{"compound": "Pb2SiSe4(10-2) surface", "space_group": "P2_1/c, No. 14", "method": "r²SCAN+rVV10", "VBM depth below vacuum [eV]": 5.4}
{"compound": "ordered AgIn0.5Ga0.5Te2(101) surface", "space_group": "I-4, No. 82", "method": "r²SCAN+rVV10", "surface energy σ [J m-2]": 0.4}